First-principles data

Task: estimate the CCSD(T)//ωB97X-D3(BJ) result for gaseous S2 (name: disulfur).
Answer: adiabatic ionization energy 9.32 eV and adiabatic electron affinity 1.65 eV

Task: estimate the ωB97M-V//ωB97X-D3(BJ) result for gaseous MoCl2(OtBu) (name: (tert-butoxo)dichloromolybdenum) (remark: not checked against measurements).
Answer: adiabatic ionization energy 7.75 eV

Task: estimate the B2GP-PLYP-D3(BJ)//ωB97X-D3(BJ) result for gaseous Sn(NMe2)2 (name: bis(dimethylamido)tin) (remark: not checked against measurements).
Answer: adiabatic ionization energy 7.07 eV, vertical electron affinity 0.02 eV, adiabatic electron affinity 0.39 eV and anion vertical detachment energy 0.67 eV

Task: estimate the ωB97M-V//ωB97X-D3(BJ) result for gaseous CH3SSCH2 (remark: not checked against measurements).
Answer: adiabatic ionization energy (the cation is rearranged) 6.76 eV

Q: What does B2GP-PLYP-D3(BJ)//ωB97X-D3(BJ) give for gaseous AlHBr (name: bromohydridoaluminium)?
A: The adiabatic ionization energy is 7.28 eV.

Q: What does B2GP-PLYP-D3(BJ)//ωB97X-D3(BJ) give for gaseous TiCl4(PH3) (name: tetrachloro(phosphine)titanium) (remark: not checked against measurements; DFT may falsely share the charge between the ion's pieces)?
A: The adiabatic ionization energy (the cation is in loosely held pieces) is 9.30 eV.

Q: What does ωB97M-V//ωB97X-D3(BJ) give for gaseous CFClI (name: chlorofluoroiodomethyl radical)?
A: The adiabatic ionization energy is 7.84 eV.

Q: What does ωB97M-V//ωB97X-D3(BJ) give for gaseous Ta(NH2) (name: amidotantalum) (remark: not checked against measurements; a ground state's spin is unsure)?
A: The adiabatic ionization energy is 7.00 eV.

Q: What does ωB97M-V//ωB97X-D3(BJ) give for gaseous CoF3 (name: cobalt trifluoride) (remark: not checked against measurements; a ground state's spin is unsure)?
A: The adiabatic ionization energy is 13.33 eV.

Task: estimate the PBE0-D3(BJ)//ωB97X-D3(BJ) result for gaseous Sn(CH2SiMe3)Cl3 (name: trichloro(trimethylsilylmethyl)tin) (remark: not checked against measurements; the ion is at best metastable).
Answer: adiabatic ionization energy 9.39 eV

Q: What does ωB97M-V//ωB97X-D3(BJ) give for gaseous SiH(iPr) (name: hydrido(isopropyl)silicon) (remark: not checked against measurements)?
A: The adiabatic ionization energy is 7.92 eV.

Q: What does r²SCAN-D4//ωB97X-D3(BJ) give for gaseous SiF2Br2 (name: dibromodifluorosilane)?
A: The adiabatic ionization energy is 10.72 eV.

Task: estimate the r²SCAN-D4//ωB97X-D3(BJ) result for gaseous N2H2 (name: diazene).
Answer: adiabatic ionization energy 9.32 eV

Task: estimate the CCSD(T)//ωB97X-D3(BJ) result for gaseous BMeBr (name: bromo(methyl)boron).
Answer: adiabatic ionization energy 6.64 eV

Task: estimate the B2GP-PLYP-D3(BJ)//ωB97X-D3(BJ) result for gaseous ZnMe(NMe2) (name: (dimethylamido)(methyl)zinc) (remark: not checked against measurements; a structure keeps a stray imaginary mode).
Answer: adiabatic ionization energy 7.33 eV

Q: What does PBE0-D3(BJ)//ωB97X-D3(BJ) give for gaseous Cu(dmap) (name: (1-dimethylamino-2-propoxo)copper) (remark: not checked against measurements)?
A: The adiabatic ionization energy is 6.82 eV, the vertical electron affinity is 0.26 eV, the adiabatic electron affinity is 0.51 eV and the anion vertical detachment energy is 0.76 eV.

Q: What does ωB97M-V//ωB97X-D3(BJ) give for gaseous PCl2(NHtBu) (name: (tert-butylamino)dichlorophosphine) (remark: not checked against measurements; the ion is at best metastable)?
A: The adiabatic ionization energy is 8.61 eV.

Q: What does ωB97M-V//ωB97X-D3(BJ) give for gaseous (CH3)2CHNHCH(CH2)CH3 (remark: not checked against measurements)?
A: The adiabatic ionization energy (the cation is rearranged) is 4.25 eV.

Q: What does r²SCAN-D4//ωB97X-D3(BJ) give for gaseous BH(NH2)2 (name: diaminoborane) (remark: not checked against measurements)?
A: The adiabatic ionization energy is 9.00 eV.

Q: What does ωB97M-V//ωB97X-D3(BJ) give for gaseous InBr2(thf) (name: dibromo(tetrahydrofuran)indium) (remark: not checked against measurements)?
A: The adiabatic ionization energy is 6.58 eV.

Q: What does r²SCAN-D4//ωB97X-D3(BJ) give for gaseous Fe(CO)3(NH3) (name: amminetricarbonyliron) (remark: not checked against measurements; a ground state's spin is unsure)?
A: The adiabatic ionization energy is 7.17 eV.

Task: estimate the r²SCAN-D4//ωB97X-D3(BJ) result for gaseous AlH2(nPr) (name: dihydrido(propyl)aluminium).
Answer: adiabatic ionization energy 8.47 eV

Task: estimate the r²SCAN-D4//ωB97X-D3(BJ) result for gaseous AlMe2Et (name: ethyldimethylaluminium).
Answer: adiabatic ionization energy 8.07 eV

Q: What does PBE0-D3(BJ)//ωB97X-D3(BJ) give for gaseous SiH2Cl (name: chlorosilyl radical)?
A: The adiabatic ionization energy is 7.98 eV.